Computed values

Within PBEsol on HSE06 geometries, the germanium-carbon pair (Ge_C–C_i) in cubic diamond (C) (charge +1, spin 1/2, about C1 symmetry, nucleus: C with 3 C at 1.30 to 1.39 Å, part of the defect, 1.3 Å from the atom with the most spin) is found to have an A_iso(¹³C) of 10.3 MHz, a dipolar ¹³C hyperfine coupling constant T (A∥ = a_iso + 2T) of 30.1 MHz and a N↑ − N↓ in the atom's Voronoi cell of 0.250 electrons.
Within DD-r²SCAN, titanium replacing zinc (Ti_Zn) in zinc-blende ZnS [F-43m] (spin state with total moment 1 μB for defect charge +1 and 2 μB for defect charge 0) is found to have a (+/0) charge transition level above the VBM of 2.00 eV and a (+/0) charge transition level below the CBM of 1.94 eV.
Within r²SCAN with half a core hole, an O atom (neighbours In at 2.08 Å (which has 4 O), In at 2.11 Å (5 O), In at 2.17 Å (6 O)) in a-In2O3 (pristine structure from quench run 7, 1 eV line broadening, absolute energy scale set by the measured peak of ZnO) (remark: not checked against measurements; a learned potential made the glass) is found to have an O K-edge absorption cross section at the 1st of 2 peaks of 0.91 Mb and a σ_abs at O K-edge peak 2 of 2 of 1.10 Mb.
An O atom (of a hydroxyl; neighbours In at 2.15 Å (which has 6 O), In at 2.16 Å (6 O); H at 0.969 Å; 0.97 Å from the defect) at interstitial H (charge +1; as a hydroxyl; nearest metals In at 2.5 Å, In at 2.6 Å, In at 2.8 Å, Ga at 2.9 Å and In at 3.0 Å) in amorphous oxide of In and Ga in the atomic ratio 2:1 (convolved with a 1 eV broadening function, energies calibrated on the observed peak of ZnO) was studied in r²SCAN with half a core hole (remark: not checked against measurements; a learned potential made the glass; includes a lasting rearrangement of the glass), where its O K-edge absorption cross section at the 1st of 3 peaks equals 1.07 Mb, its σ_abs at O K-edge peak 2 of 3 equals 0.89 Mb and its O K-edge XAS peak height (absolute cross section, 3rd of 3 peaks) equals 0.50 Mb.
An O atom (bonded to 3 In; 3.11 Å from the defect) at an O vacancy holding two H (charge 0; as two H on metals; the missing O was bonded to 4 In; nearest metals In at 2.2 Å, In at 2.2 Å, In at 2.2 Å, In at 2.4 Å and In at 3.7 Å) in amorphous oxide of In and Ga in the atomic ratio 3:1 was studied in HSE06 on r²SCAN geometries (remark: such values missed their lab check; a learned potential made the glass), where its ¹⁷O QCC (C_Q) equals 5.01 MHz.
Within TASK, an O vacancy with added 2 H near the interface of amorphous SiO2 on amorphous InGaZnO4 (3.1 Å into the amorphous InGaZnO4 from interface 2) (remark: one site in one model; shallow levels aren't counted; the passivant doesn't stay bonded at the defect) is found to have a q(EF = E_VBM), a-InGaZnO4 of 4 e and a thermodynamically stable charge state for EF at the a-InGaZnO4 CBM of 2 e.
Within HSE06 on r²SCAN geometries, an O atom (bonded to 1 In, 1 Ga and 1 Zn; 3.87 Å from the defect) at interstitial H (charge -1; as H on metal; nearest metals Zn at 1.6 Å, Ga at 2.2 Å, Ga at 2.6 Å, Ga at 3.0 Å and Zn at 3.1 Å) in a-In–Ga–Zn–O with cation ratio In:Ga:Zn = 1:1:4 (remark: such values missed their lab check; a learned potential made the glass; usually not the lowest form at this charge; includes a lasting rearrangement of the glass) is found to have a ¹⁷O QCC (C_Q) of 4.71 MHz.
The iron-sulfur pair (Fe_Ga–S_N) in hexagonal GaN (most stable geometry for each charge state) was studied in HSE06 (remark: not checked against measurements), where its variation in defect formation energy with Fermi level at the top of the valence band, charge state +1, isotropic volume change of -1.5% equals 249 meV, its variation in defect formation energy with Fermi level at the top of the valence band, charge state +1, isotropic volume change of +1.5% equals -242 meV, its ΔE_form (-2% biaxial strain, (001) plane, q = +1, EF at VBM) equals 614 meV, its ΔE_form (+2% biaxial strain, (001) plane, q = +1, EF at VBM) equals -461 meV, its change in defect formation energy at -1% strain under uniaxial stress along [100] for charge state +1, most favorable orientation, Fermi level at the VBM equals 139 meV and its change in defect formation energy at +1% strain under uniaxial stress along [100] for charge state +1, most favorable orientation, Fermi level at the VBM equals -68 meV.
Within r²SCAN+rVV10, an N atom (bonded to 2 C and Ta, and to Zr of the surface; one of 2 alike) of intact adsorbed Ta(NMe2)5 on bare monoclinic ZrO2(-111) (coverage 0.75 per nm²) (remark: partly dissociated, with a bond stretched by over 18%) is found to have a nitrogen–carbon bond length of 1.48 Å, a nitrogen–tantalum bond length of 2.45 Å, a r(N_ads–Zr_surf) of 2.36 Å and a Δz above the uppermost heavy atom of the adsorbate-free surface of 1.3 Å.
Within rev-vdW-DF2, H2O on Si-terminated tetragonal WSi2(112) with 14.5 preadsorbed O atoms per nm² (slab cell with a surface area of 1.24 nm²) (remark: the surface itself rearranges; the layer rearranges into a higher form than its reference, and a lower one may exist; the layer has a lower arrangement that the search missed; may include a further rebuilding of the surface) is found to have a q_ads (Bader) of -0.03 e, a ΔΦ_ads of -0.10 eV and a highest harmonic vibrational frequency of the adsorbate of 3318 cm^-1.
InAlP2 (P-4m2) with Ge on 6.25% of the P sites (1.4×10²¹ cm⁻³) (ordered alloy, periodic array of neutral dopants, at the undoped r2SCAN lattice, no spin-orbit coupling) was studied in TASK on r²SCAN geometries (remark: not checked against measurements; its carriers are neither clearly free nor bound), where its M_tot per dopant equals 0.90 μB, its magnetic moment of the germanium atom equals 0.19 μB and its spin magnetic moment on the atoms coordinating Ge equals 0.10 μB.
Within r²SCAN+rVV10 on rescaled r²SCAN geometries, interstitial S in Ta [Im-3m] (most stable site, S next to 6 Ta, S taken from H2S with release of H2) (remark: not checked against measurements) is found to have an E_sol (no ZPE) of -0.39 eV and an energy of dissolution (r2SCAN ZPVE included) of -0.45 eV.
Within RPBE on r²SCAN geometries, W in solid solution in HfC [Fm-3m] (chemical-potential range limited by precipitation of the pure elements or by vacancies forming spontaneously, without other compounds as competing phases) (remark: the same calculation in r2SCAN missed its lab check; this route is in doubt) is found to have a Hf-rich equilibrium activation enthalpy of diffusion via V_Hf, with its most stable site as the zero of energy of 12.44 eV and an activation energy for Hf-vacancy-mediated diffusion at equilibrium under C-rich conditions, referenced to the most stable site of 11.32 eV.
Within r²SCAN + Landauer transport, Ni at the Σ9 (111)/(-1-15)[1-10] asymmetric tilt grain boundary in fcc Cu (substituting for Cu, 1.0 solute atoms per nm²) (remark: this method missed its lab check on pure metals' clean boundaries; a lower structure may exist; the solute hardly binds there; the solute's site lies off the boundary plane; may not be converged) is found to have a ΔRA relative to the clean boundary of 0.007 fΩ m², a RA of 0.150 fΩ m², a mean electron reflection probability for incidence from the (111) grain of 13.9 %, a mean electron reflection probability for incidence from the (-1-15) grain of 14.9 % and an areal Landauer conductance of 0.9611 ×10¹⁵ S/m².
An O atom (bonded to 3 Zr at 2.07 to 2.24 Å; 2.3 Å from the defect's centre; 4.7 Å into the amorphous ZrO2 from the other interface) at an O vacancy (charge +2; 5.5 Å into the amorphous ZrO2 from the interface) in a stack of amorphous Al2O3 capped with amorphous ZrO2 was studied in r²SCAN ΔSCF on HSE06 geometries (remark: atoms' shifts narrowly missed their lab check; one small model of the interface; includes a wider rearrangement of the stack), where its defect-induced shift in the O 1s binding energy of the same atom equals 0.57 eV.
Within ωB97X-D3(BJ), gaseous ZrCl3(NiPr2)⁻ (doublet, anion of: trichloro(diisopropylamido)zirconium) is found to have a Hirshfeld charge of the zirconium atom of 0.36 e, a least positive chlorine partial atomic charge (Hirshfeld) of -0.36 e, a maximum Hirshfeld atomic charge q_max(Cl) of -0.35 e, a Hirshfeld group charge of the N(i-Pr)₂ ligand of -0.30 e, a Hirshfeld spin density on Zr of 0.80 and an unpaired spin population on each chlorine from Hirshfeld analysis of 0.04.
A Zn atom (with a share of the trapped electrons; neighbours O at 1.89, 2.04 and 2.07 Å; nearest metal In at 2.56 Å; 2.62 Å from the defect) at interstitial H (charge -1; as a hydroxyl; nearest metals Zn at 2.6 Å, Zn at 2.7 Å, In at 2.7 Å, Ga at 3.0 Å and Zn at 3.2 Å) in a-In–Ga–Zn–O with cation ratio In:Ga:Zn = 2:1:2 was studied in r²SCAN ΔSCF (remark: not checked against measurements; a learned potential made the glass; it may ionize in a larger cell; metals trap two of the electrons, and in HSE06 such forms are almost never as stable as charge +1; includes a lasting rearrangement of the glass; without the cell's charged background, about 0.2 eV higher per unit of positive charge), where its XPS chemical shift ΔEb of the Zn 2p level relative to its mean in the defect-free film equals 0.03 eV.
Within r²SCAN on r²SCAN+rVV10 geometries, an O atom (in MoO2; bonded to Mo, and to Ge of the surface) of the adsorbed product of the step MoO2Cl* → MoO2* + Cl* (earlier: MoO2Cl2 dissociates at its bond to Cl) on pristine p(2×2)-reconstructed Ge(100) with buckled dimers (adsorbate coverage of 0.78 per nm²) (remark: the product may have lower forms) is found to have a Bader charge on O in the ground state of -1.11 e, a Q_Bader of O (final state, incl. core-hole charge) of -0.72 e and a Bader electrons gained by the adsorbate upon core-hole creation (overestimates the charge transfer) of 0.56.
Within r²SCAN+rVV10, a neutral N atom on Si's site in clean Si(001)-2×1 with −3.0% in-plane biaxial strain (in-plane supercell area 2.22 nm²) (remark: this method missed its lab check; includes a rearrangement of the surface; the dopant has lost some of that site's bonds) is found to have a segregation energy from the ninth to the second atomic layer, negative if favourable of -0.94 eV.
a Ge dangling bond backed by two Si and one Ge near the interface of SiO2 on relaxed Si0.5Ge0.5(001) (0.5 Å into the Si0.5Ge0.5 from interface 2, total charge 0, reaction: Ge-H + HF → Ge-F + H2) was studied in r2SCAN (remark: one path at one site in one model; not checked against measurements), where its activation barrier in the forward direction equals 1.45 eV.
An O atom (bonded to 1 In and 2 Ga; 2.94 Å from the defect) at an O vacancy (charge +2; the missing O was bonded to 1 In and 2 Ga; nearest metals Ga at 2.2 Å, Ga at 2.4 Å, Ga at 2.8 Å, Ga at 2.8 Å and In at 2.9 Å) in amorphous oxide of In and Ga in the atomic ratio 1:5 was studied in HSE06 on r²SCAN geometries (remark: such values missed their lab check; a learned potential made the glass), where its ¹⁷O QCC (C_Q) equals 7.28 MHz.
Within r²SCAN+rVV10, an anatase cell of 16 TiO2 units in which bismuth replaces 1 of the titanium atoms and fluorine replaces 1 of the oxygen atoms (lowest-energy config. found, stress σ = 0, s.g. P1) (remark: not checked against measurements) is found to have an average Ti bond length of 1.942 Å, an effective coordination number of Ti of 5.8, an average Bi bond length of 2.261 Å and an effective coordination number of Bi of 5.8.
Within PBE0-D4//rev-vdW-DF2, solid C9H27Ge3P (SMILES [CH3][Ge]([CH3])([CH3])[P]([Ge]([CH3])([CH3])[CH3])[Ge]([CH3])([CH3])[CH3]) (molecular crystal, space group P21/c, 4 formula units per primitive cell, hypothetical packing copied from the Si analogue) (remark: the same calculation in rev-vdW-DF2 missed its lab check on differences between like compounds; melting and decomposition are ignored) is found to have a vapour pressure at 0 °C expressed as log₁₀(p/Pa) of 0.3, a vapour pressure at 25 °C expressed as log₁₀(p/Pa) of 1.6, a vapour pressure at 50 °C expressed as log₁₀(p/Pa) of 2.7, a vapour pressure at 100 °C expressed as log₁₀(p/Pa) of 4.5 and a sublimation temperature at 1 Torr vapor pressure of 309 K.
Within r2SCAN, Si3Ge (P-4m2) with B on 1.04% of the Si sites (3.8×10²⁰ cm⁻³) (ordered alloy, periodic array of neutral dopants, site beside 4 Si, at the undoped r2SCAN lattice, a competing form, moved to the site beside 2 Si and 2 Ge, site symmetry mm2) (remark: not checked against measurements) is found to have an energy with respect to the energetically favoured geometry of site symmetry -42m of 0.12 eV, an average B nearest-neighbor distance of 2.123 Å, a min. NN distance of B of 2.091 Å, a longest B nearest-neighbor bond length of 2.154 Å and a distance of B from the ideal lattice position of 0.02 Å.
Within HSE06+rVV10 on r²SCAN+rVV10 geometries, single Ga atom on free-standing monolayer 1H-MoSe2 with a V_MoSe6 vacancy complex (one Mo and its six Se neighbours missing) (initial adsorption site, periodic layer of 74 atoms per supercell) is found to have a highest occupied level relative to vacuum on the atom side of -5.71 eV and an E_LUMO − E_vac (atom side) of -5.01 eV.
Within r²SCAN+rVV10, the band of the antisymmetric C-H stretch of CH3 bonded to Si (6 modes per cell) at the reacting site after the step Hf-O-H* + SiMe3(NMe2) → Hf-O-SiMe3* + HNMe2 (earlier: HfCl4 binds at O-H and loses Cl as HCl, then H2O replaces the grafted group's Cl with OH, releasing HCl (three times)) on (101) surface of α-cristobalite SiO2 with 4.9 Q³ silanols/nm² (1.6 nm² per periodic cell) (remark: such values missed their lab check in r2SCAN+rVV10; the product may have lower forms) is found to have a harmonic freq. (intensity-weighted avg.) of 3094 cm^-1, a Morse-estimated fundamental ν01 of 2967 cm^-1 and a harmonic frequency ω of the deuterated analog (D for H) of 2288 cm^-1.
Within ωB97M-V//r²SCAN+rVV10, the ligand transfer F* + CH3COOH → CH3COO* + HF, which hands CH3COO to a top Li atom (originally bonded to 5 F) on LiF(100) (1.18 nm² cell) (remark: not checked against measurements) is found to have an adsorption energy before reaction (negative if bound) of -0.60 eV.
A platinum interstitial defect (Pt_i) in PbZrO3 [Pbam] was studied in HSE06 (remark: a lower state may be missing; spin-orbit coupling matters here, and is left out; less sure for a partly filled d or f shell; the host's gap is unsure; this method missed its lab check), where its (4+/3+) charge transition level above the VBM equals 0.73 eV, its (4+/3+) charge transition level below the CBM equals 3.20 eV, its (3+/2+) charge transition level above the VBM equals 1.07 eV, its (3+/2+) charge transition level below the CBM equals 2.85 eV, its (2+/0) charge transition level above the VBM equals 2.08 eV and its (2+/0) charge transition level below the CBM equals 1.85 eV.
An ordered monolayer of the phosphonic acid C12H27O3P (R-PO(OH)2 → RPO3* + H2, R = dodecyl) on clean Ni(111) (coverage 4.81 molecules nm⁻², 1 per surface cell) was studied in rev-vdW-DF2 (remark: not checked against measurements; uncertain by about 0.2 μB), where its adsorption-induced change in the spin magnetic moment of the ferromagnetic slab equals 0.7 μB per molecule.
Within r²SCAN+rVV10, SiMe3(NMe2) adsorbed on InP(100)-(2×2), ending in P dimers with one H each (coverage 0.72 per nm², intact) is found to have a substrate deformation energy E_def,sub of 0.01 eV, an energy cost of distorting the adsorbate from its free geometry to its adsorbed geometry of 0.03 eV, an interaction energy of the strained adsorbate and surface in the distortion/interaction analysis of -0.72 eV and a nonlocal correlation contribution to the adsorption energy (dispersion) of -0.42 eV.
A surface Ru atom (bonded to H, O and 9 Ru; 1.1 Å below the adsorbate-free surface's top heavy atom; one of 2 alike) beside reacted SiH3(NEt2) (split into C4H11NSi (on O and Ru) and 2 × H (on Ru)) on O-precovered Ru(0001) (0.25 ML, hcp sites, 2×2) (adsorbate coverage of 0.99 per nm²) was studied in r²SCAN ΔSCF on r²SCAN+rVV10 geometries (remark: its lab check passed, but had no case like this; other products may be lower), where its Ru 3d5/2 core-level binding energy relative to EF (calibrated against one experimental peak) equals 279.94 eV, its Ru 3d5/2 core-level shift with respect to the substrate line equals -0.05 eV, its initial-state contribution to the substrate-referenced ruthenium 3d5/2 binding-energy shift equals 0.05 eV and its final-state component of the Ru 3d5/2 CLS (referenced to the substrate line) equals -0.10 eV.
Within rev-vdW-DF2, the transition state for inward diffusion of F at TiSi(210) with mixed Si/Ti termination (axes b < c < a, the most weakly bound atom of an adsorbed layer of 5.1 F atoms/nm² (5 per cell), with the others left on the surface, between its most stable site up to 2.15 Å deep and that 2.15 to 4.3 Å deep) is found to have a z(F) − z(top atoms of clean surface) of -2.15 Å, a nearest F–Ti separation of 1.97 Å, a nearest F–Si separation of 2.16 Å, a distance between F and its nearest F neighbour in the adsorbed layer of 5.02 Å and a Bader net atomic charge Q(F) of -0.89 e.